NiIrSr (space group Imma), uniaxial strain ∥ [100]: +0.8% | DFT (PBEsol) | average volume per atom: 17.4 Å^3/atom
NiNbSi3 (space group Cmmm) | DFT-LDA | average volume per atom: 13.9 Å^3/atom